compound & system & theory & remark & result \\
\hline
non-crystalline In-Ga oxide of metal composition In:Ga = 1:5 & O atom (bonded to 3 Ga; 3.56 Å from the defect) at interstitial H (charge -1; as H on metal; nearest metals Ga at 1.7 Å, Ga at 1.8 Å, Ga at 2.7 Å, Ga at 3.2 Å and Ga at 3.2 Å) & HSE06 on r2SCAN geometries & such values missed their lab check; a learned potential made the glass; usually not the lowest form at this charge & electric quadrupole coupling constant C_Q of the O-17 nucleus 5.91 MHz \\
non-crystalline Ga-Zn oxide of metal composition Ga:Zn = 5:1 & O atom (bonded to 2 Ga and 1 Zn at 1.87 to 1.99 Å) (the higher in coupling of 2 such), defect-free, melt-quenched sample 7 & DFT (r2SCAN) & such values missed their lab check; a learned potential made the glass & electric quadrupole coupling constant C_Q of the O-17 nucleus 5.43 MHz; EFG asymmetry parameter η 0.60 \\
non-crystalline Ga-Zn oxide of metal composition Ga:Zn = 1:5 & O atom (bonded to 4 Zn; 3.89 Å from the defect) at interstitial H (charge -1; as H on metal; nearest metals Zn at 1.7 Å, Zn at 1.7 Å, Ga at 2.9 Å, Zn at 3.2 Å and Zn at 3.2 Å) & HSE06 on r2SCAN geometries & such values missed their lab check; a learned potential made the glass; usually not the lowest form at this charge & electric quadrupole coupling constant C_Q of the O-17 nucleus -1.78 MHz \\
non-crystalline In-Zn oxide of metal composition In:Zn = 5:1 & O atom (bonded to 3 In at 2.00 to 2.12 Å), defect-free, melt-quenched sample 6 & HSE06 on r2SCAN geometries & such values missed their lab check; a learned potential made the glass & electric quadrupole coupling constant C_Q of the O-17 nucleus 3.94 MHz \\
amorphous In-Ga-Zn oxide (In:Ga:Zn = 1:4:1) & O atom (bonded to 1 In, 1 Ga and 2 Zn at 1.88 to 2.42 Å), defect-free, quenched sample 3 & HSE06 on r2SCAN geometries & such values missed their lab check; a learned potential made the glass & electric quadrupole coupling constant C_Q of the O-17 nucleus 4.66 MHz \\
non-crystalline In-Zn oxide of metal composition In:Zn = 2:1 & O atom (bonded to 3 In; 3.53 Å from the defect) at interstitial H (charge -1; as a hydroxyl; nearest metals In at 2.4 Å, In at 2.7 Å, In at 2.7 Å, In at 3.3 Å and In at 3.4 Å) & LAK on r2SCAN geometries & such values missed their lab check; a learned potential made the glass; it may ionize in a larger cell; metals trap two of the electrons, and in HSE06 such forms are almost never as stable as charge +1 & electric quadrupole coupling constant C_Q of the O-17 nucleus 3.84 MHz \\
non-crystalline Ga-Zn oxide of metal composition Ga:Zn = 1:1 & O atom (bonded to 1 Ga and 2 Zn; 3.65 Å from the defect) at interstitial H (charge +1; as a hydroxyl; nearest metals Zn at 2.3 Å, Ga at 2.6 Å, Ga at 2.6 Å, Zn at 2.6 Å and Zn at 2.7 Å) & DFT (r2SCAN) & such values missed their lab check; a learned potential made the glass & electric quadrupole coupling constant C_Q of the O-17 nucleus 4.88 MHz; EFG asymmetry parameter η 0.79 \\
non-crystalline In-Ga oxide of metal composition In:Ga = 2:1 & O atom (bonded to 1 In and 2 Ga; 2.97 Å from the defect) at interstitial H (charge +1; as a hydroxyl; nearest metals In at 2.5 Å, Ga at 2.6 Å, In at 2.6 Å, Ga at 2.8 Å and In at 2.8 Å) & DFT (r2SCAN) & such values missed their lab check; a learned potential made the glass & electric quadrupole coupling constant C_Q of the O-17 nucleus 5.54 MHz; EFG asymmetry parameter η 0.14 \\
amorphous In-Ga-Zn oxide (In:Ga:Zn = 1:2:1) & O atom (bonded to 1 In, 1 Ga and 1 Zn; 3.59 Å from the defect) at an O vacancy (charge +2; the missing O was bonded to 2 In, 1 Ga and 1 Zn; nearest metals Ga at 2.1 Å, In at 2.3 Å, Zn at 2.6 Å, In at 3.1 Å and Zn at 3.3 Å) & HSE06 on r2SCAN geometries & such values missed their lab check; a learned potential made the glass & electric quadrupole coupling constant C_Q of the O-17 nucleus 5.54 MHz \\
non-crystalline In-Ga oxide of metal composition In:Ga = 3:1 & O atom (bonded to 3 In and 1 Ga at 1.90 to 2.26 Å), defect-free, melt-quenched sample 8 & DFT (r2SCAN) & such values missed their lab check; a learned potential made the glass & electric quadrupole coupling constant C_Q of the O-17 nucleus 2.94 MHz; EFG asymmetry parameter η 0.36 \\
amorphous In-Ga oxide (In:Ga = 1:2) & O atom (bonded to 1 In and 2 Ga; 3.44 Å from the defect) at an O vacancy (charge 0; the missing O was bonded to 3 In and 1 Ga; nearest metals Ga at 1.8 Å, In at 2.0 Å, In at 2.0 Å, In at 2.8 Å and In at 3.6 Å) & DFT (r2SCAN) & such values missed their lab check; a learned potential made the glass & electric quadrupole coupling constant C_Q of the O-17 nucleus 4.40 MHz; EFG asymmetry parameter η 0.46 \\
amorphous form of In$_{2}$O$_{3}$ & O atom (bonded to 3 In; 3.48 Å from the defect) at an O vacancy (charge +2; the missing O was bonded to 3 In; nearest metals In at 2.0 Å, In at 2.1 Å, In at 2.2 Å, In at 3.4 Å and In at 3.6 Å) & DFT (r2SCAN) & such values missed their lab check; a learned potential made the glass & electric quadrupole coupling constant C_Q of the O-17 nucleus 5.54 MHz; EFG asymmetry parameter η 0.29 \\
non-crystalline Ga-Zn oxide of metal composition Ga:Zn = 2:1 & O atom (neighbours Ga at 1.83 Å (which has 4 O), Ga at 1.85 Å (5 O), Ga at 1.98 Å (4 O); 2.53 Å from the defect) at interstitial H (charge -1; as H on metal; nearest metals Ga at 1.6 Å, Ga at 2.5 Å, Zn at 2.6 Å, Ga at 2.9 Å and Ga at 3.1 Å) & HSE06 on r2SCAN geometries & such values missed their lab check; a learned potential made the glass; usually not the lowest form at this charge & electric quadrupole coupling constant C_Q of the O-17 nucleus 6.28 MHz; EFG asymmetry parameter η 0.52 \\
non-crystalline In-Zn oxide of metal composition In:Zn = 1:2 & O atom (neighbours Zn at 1.95 Å (which has 4 O), Zn at 1.99 Å (3 O), In at 2.11 Å (5 O), In at 2.34 Å (6 O); 2.7 Å from the defect) at an O vacancy holding two H (charge 0; as two H on metals; the missing O was bonded to 1 In and 3 Zn; nearest metals Zn at 1.9 Å, Zn at 2.0 Å, In at 2.1 Å, Zn at 2.7 Å and Zn at 2.9 Å) & LAK on r2SCAN geometries & such values missed their lab check; a learned potential made the glass & electric quadrupole coupling constant C_Q of the O-17 nucleus 1.60 MHz; EFG asymmetry parameter η 0.09 \\
amorphous phase of In-Ga-Zn-O with 5:1:6 cation stoichiometry & O atom (bonded to 3 In and 1 Ga; 3.88 Å from the defect) at interstitial H (charge -1; as H on metal; nearest metals Zn at 1.6 Å, In at 2.0 Å, Zn at 2.4 Å, Zn at 2.6 Å and Zn at 3.2 Å) & HSE06 on r2SCAN geometries & such values missed their lab check; a learned potential made the glass; usually not the lowest form at this charge; includes a lasting rearrangement of the glass & electric quadrupole coupling constant C_Q of the O-17 nucleus 2.06 MHz \\
amorphous phase of In-Ga-Zn-O with 2:1:3 cation stoichiometry & O atom (bonded to 2 In and 2 Zn; 3.88 Å from the defect) at interstitial H (charge +1; as a hydroxyl; nearest metals In at 2.6 Å, Ga at 2.6 Å, In at 2.7 Å, In at 3.1 Å and In at 3.2 Å) & LAK on r2SCAN geometries & such values missed their lab check; a learned potential made the glass; includes a lasting rearrangement of the glass & electric quadrupole coupling constant C_Q of the O-17 nucleus -3.06 MHz \\
amorphous phase of In-Ga-Zn-O with 5:1:3 cation stoichiometry & O atom (bonded to 2 In and 1 Zn; to 2 In and 2 Zn without the defect; 2.77 Å from the defect) at interstitial H (charge +1; as a hydroxyl; nearest metals Zn at 2.4 Å, Zn at 2.5 Å, Zn at 2.5 Å, In at 2.6 Å and In at 2.7 Å) & DFT (r2SCAN) & such values missed their lab check; a learned potential made the glass; the structure isn't a minimum in HSE06; includes a lasting rearrangement of the glass & electric quadrupole coupling constant C_Q of the O-17 nucleus 4.35 MHz; EFG asymmetry parameter η 0.65 \\
non-crystalline In-Zn oxide of metal composition In:Zn = 1:3 & O atom (bonded to 2 In and 2 Zn; 3.25 Å from the defect) at interstitial H (charge -1; as H on metal; nearest metals Zn at 1.6 Å, Zn at 1.7 Å, In at 3.0 Å, Zn at 3.0 Å and In at 3.1 Å) & LAK on r2SCAN geometries & such values missed their lab check; a learned potential made the glass; the structure isn't a minimum in HSE06; usually not the lowest form at this charge & electric quadrupole coupling constant C_Q of the O-17 nucleus 3.66 MHz \\
non-crystalline In-Zn oxide of metal composition In:Zn = 1:5 & O atom (of a hydroxyl; neighbours Zn at 1.98 Å (which has 3 O), Zn at 2.02 Å (4 O), Zn at 2.34 Å (6 O); H at 1.002 Å; 1.0 Å from the defect) at interstitial H (charge -1; as a hydroxyl; nearest metals Zn at 2.4 Å, Zn at 2.5 Å, Zn at 2.7 Å, Zn at 2.8 Å and Zn at 2.8 Å) & LAK on r2SCAN geometries & such values missed their lab check; a learned potential made the glass; it may ionize in a larger cell; metals trap two of the electrons, and in HSE06 such forms are almost never as stable as charge +1; the sign means little, as η is near 1 & electric quadrupole coupling constant C_Q of the O-17 nucleus -4.49 MHz; EFG asymmetry parameter η 0.92 \\
low-density a-InGaZnO$_{4}$ (ρ = 5.53 g/cm³) & O atom (bonded to 2 In and 1 Zn; 3.61 Å from the defect) at an O vacancy with one H 2.6 Å away (charge -1; as H on metal; the missing O was bonded to 2 In and 1 Zn; the metals nearest to the vacant site are In at 1.5 Å, In at 1.9 Å, Zn at 3.3 Å, Zn at 3.4 Å and Zn at 3.5 Å) & LAK on r2SCAN geometries & such values missed their lab check; a learned potential made the glass; the structure isn't a minimum in HSE06; metals trap two of the electrons, and in HSE06 such forms are almost never as stable as charge +1 & electric quadrupole coupling constant C_Q of the O-17 nucleus 4.94 MHz \\
amorphous phase of In-Ga-Zn-O with 2:3:1 cation stoichiometry & O atom (bonded to 2 In and 1 Ga; 2.44 Å from the defect) at an O vacancy holding one H (charge -1; as H on metal; the missing O was bonded to 2 In, 1 Ga and 1 Zn; nearest metals In at 1.7 Å, Zn at 2.2 Å, Ga at 2.3 Å, In at 3.1 Å and Ga at 3.4 Å) & DFT (r2SCAN) & such values missed their lab check; a learned potential made the glass; it may ionize in a larger cell; metals trap two of the electrons, and in HSE06 such forms are almost never as stable as charge +1 & electric quadrupole coupling constant C_Q of the O-17 nucleus 5.50 MHz; EFG asymmetry parameter η 0.68 \\
amorphous phase of In-Ga-Zn-O with 2:1:2 cation stoichiometry & O atom (bonded to 3 In and 1 Ga; 3.70 Å from the defect) at an O vacancy holding one H (charge +1; as H on metal; the missing O was bonded to 2 In and 1 Ga; nearest metals In at 2.0 Å, Ga at 2.0 Å, In at 2.1 Å, Ga at 3.2 Å and Zn at 3.6 Å) & HSE06 on r2SCAN geometries & such values missed their lab check; a learned potential made the glass; includes a lasting rearrangement of the glass & electric quadrupole coupling constant C_Q of the O-17 nucleus 2.02 MHz \\
amorphous phase of In-Ga-Zn-O with 4:1:1 cation stoichiometry & O atom (bonded to 1 In, 1 Ga and 1 Zn; to 2 In and 1 Ga without the defect; 2.21 Å from the defect) at an O vacancy holding one H (charge +1; as H on metal; the missing O was bonded to 2 In, 1 Ga and 1 Zn; nearest metals Ga at 1.6 Å, Zn at 2.1 Å, In at 2.4 Å, In at 2.5 Å and Ga at 3.2 Å) & HSE06 on r2SCAN geometries & such values missed their lab check; a learned potential made the glass & electric quadrupole coupling constant C_Q of the O-17 nucleus -5.06 MHz \\
amorphous phase of In-Ga-Zn-O with 3:1:1 cation stoichiometry & O atom (bonded to 2 In, 1 Ga and 1 Zn; 3.96 Å from the defect) at an O vacancy (charge 0; the missing O was bonded to 1 In and 2 Ga; nearest metals In at 1.5 Å, Ga at 1.6 Å, Ga at 2.4 Å, Zn at 2.7 Å and In at 3.4 Å) & HSE06 on r2SCAN geometries & such values missed their lab check; a learned potential made the glass; the sign means little, as η is near 1 & electric quadrupole coupling constant C_Q of the O-17 nucleus -2.89 MHz \\
amorphous phase of In-Ga-Zn-O with 3:2:1 cation stoichiometry & O atom (bonded to 2 In and 1 Ga; 2.84 Å from the defect) at an O vacancy holding two H (charge +2; as one H on metal and a hydroxyl; the missing O was bonded to 2 In and 2 Ga; nearest metals Ga at 1.7 Å, In at 2.3 Å, In at 2.4 Å, Ga at 2.6 Å and In at 3.5 Å) & LAK on r2SCAN geometries & such values missed their lab check; a learned potential made the glass & electric quadrupole coupling constant C_Q of the O-17 nucleus 5.49 MHz \\
amorphous phase of In-Ga-Zn-O with 10:1:1 cation stoichiometry & O atom (bonded to 4 In; to 3 In without the defect; 3.98 Å from the defect) at an O vacancy with one H 3.6 Å away (charge -1; as H on metal; the missing O was bonded to 3 In and 1 Zn; the metals nearest to the vacant site are In at 1.7 Å, In at 2.0 Å, In at 2.3 Å, In at 3.5 Å and In at 3.9 Å) & LAK on r2SCAN geometries & such values missed their lab check; a learned potential made the glass; it may ionize in a larger cell; metals trap two of the electrons, and in HSE06 such forms are almost never as stable as charge +1 & electric quadrupole coupling constant C_Q of the O-17 nucleus 2.15 MHz \\
non-crystalline Ga-Zn oxide of metal composition Ga:Zn = 1:2 & O atom (bonded to 2 Ga and 1 Zn at 1.81 to 1.89 Å), defect-free, melt-quenched sample 7 & DFT (r2SCAN) & such values missed their lab check; a learned potential made the glass & electric quadrupole coupling constant C_Q of the O-17 nucleus 5.07 MHz; EFG asymmetry parameter η 0.55 \\